Computed values

DFT (PBEsol) predicts that AlMn in P4/mmm (under biaxial strain of -1.2% in the (001) plane) (remark: not the ground state) has a magnetic moment of 0.00 μB/atom.
r2SCAN meta-GGA predicts that Mn<sub>5</sub>In in Cmmm ([010] axis strained by +2%, remaining dimensions unchanged) (remark: doubtful: it relaxed to a cell whose proportions differ from the given one's by over 8%) has a magnetic moment of 3.13 μB/atom.
optB88-vdW predicts that PtPd3Ni4 in I4/mmm has a magnetic moment of 0.50 μB/atom.
DFT (PBEsol) gives EuPd<sub>5</sub> in F-43m a magnetic moment of 1.09 μB/atom.
DFT-LDA gives RhNi<sub>3</sub>Cu<sub>4</sub> in I4/mmm (pressurized to 20 GPa) a magnetic moment of 0.08 μB/atom.
DFT (PBEsol) predicts that BaIrF<sub>6</sub> in R-3m has a magnetic moment of 0.12 μB/atom.
r2SCAN meta-GGA predicts that VNbO<sub>4</sub> in C2/c has a magnetic moment of 0.33 μB/atom.
HSE12 gives MnRhCoSi in F-43m (under biaxial strain of -3% in the (001) plane) a magnetic moment of 1.27 μB/atom.
HISS predicts that V4O9 in Pnma has a magnetic moment of 0.15 μB/atom.
BEEF-vdW predicts that Pd<sub>4</sub>Ni in R-3m (FM) has a magnetic moment of 0.42 μB/atom.
r2SCAN meta-GGA predicts that Rh5Co in P4/mmm (-3% uniaxial strain along [001]) has a magnetic moment of 0.00 μB/atom.
PBEsol+SOC gives MnPd in P4/mmm (under biaxial strain of +1% in the (001) plane) (remark: not the ground state) a magnetic moment of 2.19 μB/atom.
DFT (PBEsol) predicts that FePt<sub>5</sub> in Cmmm (alternating spin-up and spin-down (001) planes) has a magnetic moment of 0.00 μB/atom.
HSE06 hybrid DFT predicts that Mg2Mn2S3Se in Cm (+1% uniaxial strain along [001]) has a magnetic moment of 0.00 μB/atom.
Measurements on unstrained MnB2 (P6/mmm) find a saturation moment per atom of 0.19 μB (per Mn atom, corrected for Mn3B4 impurity). r2SCAN meta-GGA predicts that MnB<sub>2</sub> in P6/mmm ([0001] axis strained uniaxially by +2.4%) has a magnetic moment of 0.00 μB/atom.
GAM gives FeIr<sub>4</sub>In<sub>3</sub> in P4/mmm (under biaxial strain of -1.2% in the (001) plane) (remark: doubtful: it relaxed to a cell whose proportions differ from the given one's by over 8%) a magnetic moment of 0.59 μB/atom.
HSE06 hybrid DFT gives TlCrF6 in R-3 (+1.5% biaxial strain in the (0001) plane, other dimensions held) a magnetic moment of 0.38 μB/atom.
AM05 gives Fe<sub>4</sub>Mn<sub>8</sub>In<sub>3</sub>Ga in Pm-3m a magnetic moment of 1.89 μB/atom.
DFT-LDA gives Zr<sub>2</sub>MnS<sub>4</sub> in Fd-3m (alternating spin-up and spin-down (001) planes) a magnetic moment of 0.00 μB/atom.
DFT (PBEsol) predicts that Mn<sub>3</sub>WO<sub>6</sub> in R-3 ([11-20] axis strained by -1.5%, remaining dimensions unchanged) (remark: not the ground state) has a magnetic moment of 1.50 μB/atom.
Experimentally, unstrained SmCo3B2 (P6/mmm) has a saturation moment per atom of 0.0297 μB. OFR2 gives SmCo3B2 in P6/mmm (-3.6% uniaxial strain along [0001]) (remark: doubtful) a magnetic moment of 0.94 μB/atom.
LAK gives Sr<sub>2</sub>MgReO<sub>6</sub> in I4/m a magnetic moment of 0.10 μB/atom.
r2SCAN meta-GGA gives Co<sub>3</sub>AsO<sub>8</sub> in R-3m (pressurized to 5 GPa) a magnetic moment of 0.17 μB/atom.
r2SCAN meta-GGA gives Cr7Ga3 in C2/m (+4.5% uniaxial strain along [010]) (remark: doubtful) a magnetic moment of 0.29 μB/atom.
DFT (PBEsol) gives Rh<sub>7</sub>Ni<sub>5</sub> in Pmm2 a magnetic moment of 0.37 μB/atom.
HSE06 hybrid DFT predicts that Mn<sub>2</sub>O<sub>3</sub> in R-3 (under biaxial strain of -3% in the (0001) plane) has a magnetic moment of 1.60 μB/atom.
DFT (PBEsol) predicts that Mn2Ir4GaAl in P4/mmm has a magnetic moment of 1.00 μB/atom.
rev-vdW-DF2 predicts that H4CrO2I2 in Pmna (at 2.5 GPa) has a magnetic moment of 0.44 μB/atom.
HSE06 hybrid DFT predicts that Ti2Cu3 in I4/mmm (+1.5% shear strain between [001] and [100]) has a magnetic moment of 0.31 μB/atom.
HSE06 hybrid DFT predicts that TaIrCo<sub>4</sub> in F-43m (under biaxial strain of -1.5% in the (001) plane) has a magnetic moment of 1.31 μB/atom.
DFT (PBEsol) predicts that CeLi<sub>2</sub>In in Fm-3m has a magnetic moment of 0.22 μB/atom.
DFT (PBEsol) predicts that TiCoGe in P-62m (+1.6% uniaxial strain along [0001], other dimensions held) has a magnetic moment of 0.02 μB/atom.